Simulation summary

Formula, Symmetry, System, Theory, Remark, Result
TiRu2Ge, -, "slab model of the (110) surface, thickness ≈ 8 Å, Pb substituted for the outermost Ge", HSE06 hybrid DFT, -, density of states within about 0.2 eV of the Fermi level 0.361 states/eV per atom
Ag3Cu2InSn2, Pm, "Au substituting for Ag (next to 2 Ag, 4 Cu, 2 In and 3 Sn), 1 in 12", SG4, doubtful: it includes the strain energy of another functional's geometry, substitution energy -0.20 eV
Ta2N, P-31m, "Ba substituting for Ta, 1 in 18", DFT (PBEsol), -, density of states within about 0.4 eV of the Fermi level 0.365 states/eV per atom
(10-10)-oriented CaZnIn surface, "P-62m, No. 189", 18.8-Å-thick slab, HSE06 hybrid DFT, doubtful, work function 3.01 eV
In3Ga2Al2As7, I-4m2, "neutral As vacancy (next to 2 Al and 2 In), 28-atom cell, from the pure elements", WC, doubtful: it includes the strain energy of another functional's geometry, defect formation energy 2.73 eV
MgLa2Y, C2/m, "neutral Y vacancy, 32-atom cell", r2SCAN+SOC, -, density of states within about 0.4 eV of the Fermi level 1.240 states/eV per atom
Mn3Fe2Co, Cmm2, -, MEAM (force field), -, shear modulus (Hill average) 51.58 GPa; Young's modulus (Hill average) 139.8 GPa; Poisson's ratio (Hill average) 0.355; longitudinal speed of sound in a polycrystal 5.408 km/s; transverse speed of sound in a polycrystal 2.564 km/s; elastic Debye temperature 376.9 K
MgY2GeO6, "R-3, No. 148", "neutral Mg vacancy, 40 atoms/cell", r2SCAN+rVV10, -, net spin moment of the cell 2 μB; largest spin moment on one atom 0.189 μB
Ru3Ni, "P-6m2, No. 187", "Cu substitutional on Ni, substitution level 1/9", BEEF-vdW, -, density of states within about 0.4 eV of the Fermi level 1.015 states/eV per atom
Mg4NiCu2, R-3m, "(0001) surface, 7.0 Å film", r2SCAN meta-GGA, -, density of states within about 0.2 eV of the Fermi level 0.579 states/eV per atom
YCuO3, "Pnma, No. 62", -, HSE06 hybrid DFT, -, calculated band gap 1.71 eV
La6ZrO12, "R-3, No. 148", "neutral interstitial Cu atom, vs. pure elements, 38 atoms/cell", SevenNet-l3i5 (machine-learned potential), -, defect formation energy -1.88 eV
Ba2ZrFeO6, "I4/mmm, No. 139", "neutral interstitial N atom, vs. pure elements, 30 atoms/cell", GAM, doubtful: it includes the strain energy of another functional's geometry, defect formation energy 3.64 eV
(010)-oriented InGaAl3Sb5 surface, "Imm2, No. 44", 6.6-Å-thick slab, DFT (PBEsol), -, surface energy 0.60 J/m²
(010)-oriented PdNiSn4 surface, "P2_1/c, No. 14", 10.4-Å-thick slab, r2SCAN meta-GGA, -, calculated band gap 0.00 eV
BiSb2Te4, "R-3m, No. 166", "neutral Bi vacancy, vs. pure elements, 28 atoms/cell", rVV10, doubtful, defect formation energy -0.27 eV
TiTaSi, -, "slab model of the (100) surface, thickness ≈ 11 Å, indices referred to the ordered cell", HSE06 hybrid DFT, -, calculated band gap 0.00 eV
NH4At, "P-43m, No. 215", -, r2SCAN meta-GGA, -, calculated smallest direct gap 3.175 eV
CeNiSi4, "Cmcm, No. 63", -, r2SCAN meta-GGA, -, volume 16.2 Å³ per atom
Li3TaO4, P2/c, "Pt substituting for Li (site 3 of 3), 1 in 12", MACE-MPA-0+D3(BJ) (machine-learned potential), -, substitution energy 7.02 eV
Hf4NbN4, "I4/m, No. 87", "neutral Hf vacancy, 36 atoms/cell", DFT (PBEsol), -, density of states within about 0.4 eV of the Fermi level 0.373 states/eV per atom
TiSi2, C2/c, "Hf substituting for Ti, 1 in 10", DFT (PBEsol), -, density of states within about 0.4 eV of the Fermi level 0.283 states/eV per atom
Ru4PdSi5, P4/mmm, "(110) surface, 8.2 Å film", DFT (PBEsol), -, calculated band gap 0.00 eV
Cs2NbOCl5, "I4mm, No. 107", "Se substitutional on Cl (site 1 of 2), substitution level 1/20", DFT-LDA, -, calculated gap between filled and empty levels 0.166 eV
CoAlCl6, C2, -, r2SCAN+rVV10, -, energy of formation -1.41 eV per atom
ZrAu, "P4/mmm, No. 123", "Pt substitutional on Au, substitution level 1/16", r2SCAN meta-GGA, -, substitution energy -0.86 eV
Mg2SnSiAs4, "I-4, No. 82", -, mTASK, -, mean electron mass 0.49 electron masses
(001)-oriented CaPdAs2 surface, "Cmcm, No. 63", 4.6-Å-thick slab, MS-B86bl, -, density of states within about 0.2 eV of the Fermi level 0.530 states/eV per atom
Sc2Pb3Ge, "Pm, No. 6", -, DFT (PBEsol), -, density 9.298 g/cm³; mean distance to the nearest neighbour 3.014 Å; mean distance from Ge to its 8 nearest neighbours 3.057 Å; mean distance from Pb to its 8 nearest neighbours 3.113 Å
(100)-oriented Mo2Rh2Pt5 surface, "C2/m, No. 12", 12.4-Å-thick slab, DFT (PBEsol), -, calculated band gap 0.00 eV
(010)-oriented LaVOSe2 surface, "C2/m, No. 12", 7.8-Å-thick slab, DFT (PBEsol), -, net moment 0.40 μB per atom
Ba3Mg6CuAg2In3, Fmm2, -, PET-OMAD-S (machine-learned potential), doubtful: the cell and its end members may not have kept one structure, energy of mixing from BaMg2AgIn and BaMg2CuIn in the I4mm structure 0.456 meV/atom